* ordered Hf0.5Zr0.5O2 (Pc), pair made of Sc replacing Hf and Ti replacing Hf (ScHf–TiHf), polar orthorhombic phase, Hf and Zr in alternate (001) planes, charge 0, spin 1/2, about C1 symmetry: HSE06 (remark: a lower, rearranged state exists) net spin on all the Hf atoms 0.00 electrons, net spin on all the O atoms 1.06 electrons, net spin on all the Sc atoms -0.01 electrons, net spin on all the Ti atoms -0.03 electrons, net spin on all the Zr atoms -0.01 electrons
* gaseous GeCl2(thf), name: dichloro(tetrahydrofuran)germanium: binary-encounter-Bethe (BEB) theory on G0W0 levels//ωB97X-D3(BJ) (remark: not checked against measurements) total electron-impact ionization cross section at 10 eV 0.141 Å², total electron-impact ionization cross section at 12 eV 1.03 Å², total electron-impact ionization cross section at 15 eV 3.84 Å², total electron-impact ionization cross section at 20 eV 9.01 Å², total electron-impact ionization cross section at 30 eV 16.4 Å², total electron-impact ionization cross section at 50 eV 22.2 Å²
* a-GaZnO (Ga:Zn = 1:2), O atom (bonded to 4 Zn; 2.76 Å from the defect) at an O vacancy (charge +2; the missing O was bonded to 1 Ga and 3 Zn; nearest metals Zn at 2.3 Å, Zn at 2.8 Å, Zn at 3.3 Å, Zn at 3.3 Å and Zn at 3.6 Å): r2SCAN (remark: not checked against measurements; a learned potential made the glass; includes a lasting rearrangement of the glass; without the cell's charged background, about 0.2 eV higher per unit of positive charge; with the core hole its sign may differ) initial-state O 1s binding-energy shift (relative to its element's mean in the defect-free film) 0.20 eV, initial-state O 1s binding-energy shift (relative to the same atom without the defect) 0.39 eV
* a-GaZnO (Ga:Zn = 5:1), O atom (neighbours Ga at 1.85 Å (which has 4 O), Ga at 1.88 Å (5 O), Zn at 2.02 Å (4 O)), defect-free, quenched sample 1, 1 eV broadening, energy scale calibrated to ZnO's measured peak: r2SCAN with a full core hole (remark: such values missed their lab check; a learned potential made the glass) onset of the O K-edge absorption (where the cross-section reaches 0.25 Mb) 532.53 eV, centroid of the O K-edge absorption (over 528 to 548 eV) 538.69 eV, peak energy of the O K-edge absorption (1st of 3 peaks) 534.0 eV, peak energy of the O K-edge absorption (2nd of 3 peaks) 537.3 eV, peak energy of the O K-edge absorption (3rd of 3 peaks) 540.6 eV
* C at the Se position paired with a vacancy of Se across the layer in a free-standing 2H-MoSe2 monolayer: rev-vdW-DF2 (remark: a lower bound, as the guest's own compounds aren't counted; not checked against measurements) formation energy when neutral (Mo-rich, with C from graphite) 2.75 eV, formation energy when neutral (Se-rich, with C from graphite) 4.59 eV
* HfF4(-111), reaction HfCl2* + F* + HCl(g) → HfCl3* + HF(g) at a top Hf atom (originally bonded to 6 F), 1.78 nm² cell: ωB97M-V//r2SCAN+rVV10 (remark: not checked against measurements; a state may be metastable) reaction energy of the ligand's uptake 0.55 eV
* orthorhombic (Pca2_1) Hf0.5Zr0.5O2(001) ferroelectric capacitor with Al(110) electrodes at zero bias, 8 cation planes thick, ordered alloy, fcc Al strained to fit the film, abrupt single-domain model, polarization counted from cubic fluorite: r2SCAN+rVV10 (remark: this method missed its lab check; the electrode is strained by up to 6.9%; an electrode reconstructed; includes any change in the interface's bonding) change in the electron barrier on polarization switching (pointing away from the electrode minus toward it) -0.41 eV, effective screening length -0.031 Å
* reaction Rh(C2H4)2(acac)* → Rh(C2H4)(acac)* + C2H4* on Rh(111) precovered with 10.2 Si per nm², 1.57 nm² cell, acac: acetylacetonate: r2SCAN+rVV10//rev-vdW-DF2 (remark: the same calculation in rev-vdW-DF2 missed its lab check on clean surfaces' barriers; the surface itself rearranges; a bond is so stretched that an adsorbate may be little more than its pieces; an adsorbed state may be short-lived; no saddle was found on the path; the slab's lower magnetic state isn't used; further bonds break past the saddle) energy of the proposed path's top above the adsorbed reactant 0.73 eV
* dimerized Si(100) slab (2×1 reconstruction, one terminal H per dimer atom), band of the antisymmetric deformation of CH3 bonded to C (mixed with the antisymmetric deformation of CH3 bonded to O; 4 modes per cell) at the reacting site after the step Si-H* + Hf(MeCp)2Me(OMe) → Si-Hf(MeCp)2(OMe)* + CH4, 1.2 nm² cell: PBEsol (remark: not checked against measurements; the product may have lower forms) infrared intensity (per cell, field normal to the surface) 9.5 km/mol
* Co(0001) (clean surface), C atom (in CH3Zn; bonded to 3 H and Zn) of reacted ZnMe2 (split into CH3Zn (on Co) and CH3 (on Co)), coverage 1.19 per nm²: r2SCAN ΔSCF on r2SCAN+rVV10 geometries (remark: its lab check passed, but had no case like this; other products may be lower; the hole is probably overscreened in this small cell; a charge-transfer final state, so the main line may lie higher) core-level C 1s binding energy (from the Fermi level, calibrated to one measured line) 283.08 eV
* polar orthorhombic Hf0.5Zr0.5O2 (space group 29) with cation-site Ga at 12.5% and compensating O vacancies on 3.12% of the O sublattice, (001) film at -2% biaxial strain, one quasi-random Hf14Zr14Ga4O62 cell, uniform polarization reversal with the polar and spacer layers swapping roles: HSE06 on r2SCAN+rVV10 geometries (remark: not checked against measurements) switching barrier 51.8 meV per formula unit
* zincblende gallium phosphide, Mo replacing Ga (MoGa), in its lowest form at each charge: r2SCAN (remark: not checked against measurements) isotropic principal value of the elastic dipole (positive if it expands the crystal) (charge +1, Fermi level at the valence band top) 2.6 eV
* a-GaZnO (Ga:Zn = 1:5), O atom (bonded to 2 Ga and 1 Zn; 2.72 Å from the defect) at an O vacancy holding one H (charge -1; as H on metal; the missing O was bonded to 2 Ga and 1 Zn; nearest metals Ga at 1.4 Å, Ga at 1.6 Å, Zn at 1.7 Å, Zn at 3.2 Å and Zn at 3.3 Å): r2SCAN (remark: such values missed their lab check; a learned potential made the glass; it may ionize in a larger cell; metals trap two of the electrons, and in HSE06 such forms are almost never as stable as charge +1) quadrupole coupling C_Q of ¹⁷O 4.99 MHz, field-gradient asymmetry η 0.76
* amorphous In-Ga-Zn-O (In:Ga:Zn = 3:1:1), O atom (bonded to 3 In and 1 Ga; 2.64 Å from the defect) at interstitial H (charge +1; as a hydroxyl; nearest metals In at 2.3 Å, In at 2.6 Å, In at 2.7 Å, In at 2.9 Å and In at 3.3 Å): HSE06 on r2SCAN geometries (remark: such values missed their lab check; a learned potential made the glass; includes a lasting rearrangement of the glass; the sign means little, as η is near 1) quadrupole coupling C_Q of ¹⁷O -2.03 MHz
* cleavage of the Mn(CF3)(CO)3–CO bond in gas-phase Mn(CF3)(CO)4: B2GP-PLYP-D3(BJ)//ωB97X-D3(BJ) (remark: not checked against measurements) bond dissociation energy at 0 K 1.72 eV
* ordered Mg0.25Zn0.75Se (P-43m), K replacing Mg (KMg), an ordered alloy: r2SCAN distance from the K atom to its nearest neighbour, Se (charge +1) 2.95 Å, displacement of the K atom from the lattice site (charge +1) 1.28 Å, distance from the K atom to its nearest neighbour, Se (charge 0) 2.83 Å, displacement of the K atom from the lattice site (charge 0) 0.48 Å, distance from the K atom to its nearest neighbour, Se (charge -1) 2.90 Å, displacement of the K atom from the lattice site (charge -1) 0.08 Å
* gas-phase oxidative addition Ir(EtCp)(CO) + CH4 → IrH(EtCp)(CH3)(CO): ωB97X-D3(BJ) Hirshfeld charge on the Ir in the product 0.13 e
* ZrSiO4 (I41/amd), N on O's site next to P on Si's site, charge +1, spin 1/2, about Cs symmetry, nucleus: P with 3 O at 1.54 Å and 1 N at 1.63 Å, part of the defect, 1.63 Å from the atom with the most spin: PBEsol on HSE06 geometries net spin on the atom (in its Voronoi cell) 0.012 electrons
* amorphous In-Ga-Zn-O (In:Ga:Zn = 1:4:1), O atom (neighbours Ga at 1.85 Å (which has 5 O), Ga at 1.93 Å (5 O), In at 2.11 Å (5 O)), defect-free, quenched sample 7, 1 eV broadening, energy scale calibrated to ZnO's measured peak: r2SCAN with a full core hole (remark: such values missed their lab check; a learned potential made the glass) onset of the O K-edge absorption (where the cross-section reaches 0.25 Mb) 532.06 eV, centroid of the O K-edge absorption (over 528 to 548 eV) 538.61 eV, peak energy of the O K-edge absorption (1st of 3 peaks) 534.9 eV, peak energy of the O K-edge absorption (2nd of 3 peaks) 536.8 eV, peak energy of the O K-edge absorption (3rd of 3 peaks) 543.8 eV
* amorphous In-Ga-Zn-O (In:Ga:Zn = 2:3:1), H atom (of a hydroxyl; nearest O at 1.011 and 1.53 Å; its O has Ga at 1.88 Å (which has 4 O), Ga at 1.95 Å (5 O)) at interstitial H (charge +1; as a hydroxyl; nearest metals Ga at 2.3 Å, Ga at 2.5 Å, Ga at 2.5 Å, Ga at 2.9 Å and Zn at 3.0 Å): LAK on r2SCAN geometries (remark: such values missed their lab check, which had only other elements; a learned potential made the glass; includes a lasting rearrangement of the glass) quadrupole coupling C_Q of ²H 0.163 MHz, field-gradient asymmetry η 0.16
* C54-type TiSi2(001), clean and reconstructed, after F adsorption at 30.6 nm⁻², 1.57 nm² cell: RPBE//r2SCAN+rVV10 (remark: a rebuilt layer, which a real surface needn't reach) work function 5.40 eV, change in work function from the unmodified surface 1.10 eV
* MgO (Fm-3m), B on Mg's site next to Li on Mg's site, charge 0, atom: Li with 6 O at 2.00 to 2.24 Å and 1 B at 2.43 Å, part of the defect: PBEsol ΔSCF on r2SCAN geometries (remark: such values missed their lab check, which had only other elements) core-level Li 1s binding-energy shift (relative to Li on Mg's site at charge -1) 0.62 eV
* h-boron nitride (P63/mmc), pair made of Be replacing B and Si replacing B (BeB–SiB), at the measured lattice, charge -1, spin 1/2, about C1 symmetry, nucleus: N with 3 B at 1.44 to 1.45 Å, 3.17 Å from the atom with the most spin: HSE06 (remark: this charge is never the stable one) net p spin on the atom (in its PAW sphere) 0.029 electrons
* amorphous In-Ga-Zn oxide (In:Ga:Zn = 1:1:2), Ga atom (bonded to 4 O; 3.18 Å from the defect) at two interstitial H from a split H2 (charge 0; as one H on metal and a hydroxyl; the metals nearest to either H are Zn at 1.6 Å, Zn at 2.5 Å, In at 2.6 Å, In at 2.6 Å and In at 2.8 Å): LAK on r2SCAN geometries (remark: such values missed their lab check; a learned potential made the glass) quadrupole coupling C_Q of ⁷¹Ga 22.7 MHz
* Au_Ru in a-Ru80P20, mean over sites: r2SCAN (remark: not checked against measurements; a learned potential made the glass) substitution energy (against bulk Au and bulk Ru) 0.85 eV
* (001)-oriented ferroelectric PbZr0.5Ti0.5O3 film (P4mm) sandwiched between short-circuited TiN(001) electrodes, 16 cation planes thick, ending in (Zr,Ti)O2 below and PbO above, ordered alloy, rock-salt TiN strained to fit the film, abrupt single-domain model, polarized away from the top interface, at the interface that the polarization points toward: r2SCAN+rVV10 (remark: not checked against measurements; the electrode is strained by up to 5.5%) distance from the film's outermost cations to the electrode's first plane 2.12 Å, buckling of the electrode's first plane 0.08 Å, Bader charge of the nearer half of the electrode 1.04 e/nm², mean Bader charge of the film's outermost O -1.33 e, greatest height of the film's O beyond its outermost cations -0.09 Å
* HfCp(NMe2)3 adsorbed on GaN(0001), with OH on three in four of the top Ga atoms and H2O on the rest, coverage 0.95 per nm², intact: r2SCAN+rVV10 (remark: the slab has an unscreened polarization field; the surface is metastable, as it has a lower form) shortest hydrogen bond (O-H···N, from the surface's H to the acceptor) 2.28 Å, largest change in Hf-C bond length on adsorption -0.055 Å, largest change in Hf-N bond length on adsorption 0.024 Å, largest change in C-N bond length on adsorption 0.011 Å
* rhombohedral lanthanum aluminate, Sn replacing Al (SnAl), net spin 1 μB at charge 0 and 0 μB at charge -1: HSE06 (remark: one charge is never the lowest (negative U); such barriers missed their lab check, and real ones can be far lower) classical capture barrier from the configuration-coordinate curves (hole capture at charge -1) 2.35 eV
* Er-doped monoclinic ZrO2 (P21/c) with Er on 6.25% of cation sites and charge-compensating vacancies on 1.56% of O sites, clamped to the polar phase's (001) plane at +2% biaxial strain, in its own lowest orientation, one quasi-random Zr30Er2O63 cell: HSE06 on r2SCAN+rVV10 geometries (remark: not checked against measurements; 4f levels left out) highest filled level relative to the polar Pca21 film's (aligned at the anions) 0.07 eV, lowest empty level relative to the polar Pca21 film's (aligned at the anions) 0.33 eV
* Mo(110) covered by half a monolayer of O in 3-fold hollow sites with (2×1) periodicity, band of the up-and-down vibration of H bonded to three Mo (mixed with the in-plane vibration of H bonded to three Mo; one mode per cell) at the reacting site after the step H2S → SH* + H* (H2S dissociates at a bond to H), 1.1 nm² cell: r2SCAN+rVV10 (remark: the product may have lower forms) share of the named motion in the band 56 %
* t-hafnium oxide, Ir replacing Hf (IrHf): DD-RSH-CAM zero phonon line (electron capture at charge 0) 3.69 eV, relaxation energy (electron capture at charge 0) 1.07 eV, mean phonon energy (electron capture at charge 0) 78 meV, classical barrier to nonradiative capture (electron capture at charge 0) 1.60 eV, emission peak if radiative (electron capture at charge 0) 2.62 eV, emission width at 300 K (electron capture at charge 0) 0.72 eV
* non-centrosymmetric orthorhombic Pca21 Hf0.5Zr0.5O2 with Se on 6.25% of the anion positions, stress-free, one quasi-random Hf16Zr16O60Se4 cell, single domain, axis 1 the long one and 3 along the polarization as counted from fluorite: LDA (remark: not checked against measurements) elastic constant C44 50 GPa, elastic constant C55 86 GPa, elastic constant C66 108 GPa